compound & space group & functional & theoretical E_gap [eV] & experimental value \\
\hline
Sr4LaO(BO3)3 & Cm & HSE06 & 5.7 & - \\
MnBO3 & C2/c, #15 & HSE06 & 2.0 & - \\
Nb3Sb3O13 & Cm & r²SCAN & 3.1 & - \\
SrPtGe & P213 & HSE06 & 0.0 & - \\
KY3Ag2Se6 & C2/m, #12 & HSE06 & 2.5 & - \\
Ca7Cu17O24 & Pm, #6 & r²SCAN & 0.8 & - \\
Ti2W7 & P-3m1, #164 & r²SCAN & 0.0 & - \\
NaPaBrCl4 & C2/m, #12 & HSE06 & 3.0 & - \\
RaYCuSe3 & Cmcm, #63 & r2SCAN+rVV10 & 1.2 & - \\
beta-FeP4 & C2/c & HSE06 & 1.7 & FeP4 (monoclinic, P21/c): band gap 0.32 eV (300 K, thermal gap, twice the resistivity activation energy, resistivity vs temperature) \\
Sc2Co2Si2C & C2/m & HSE06 & 0.0 & - \\
NaBa4F10 & C2/m, #12 & HSE06 & 3.5 & - \\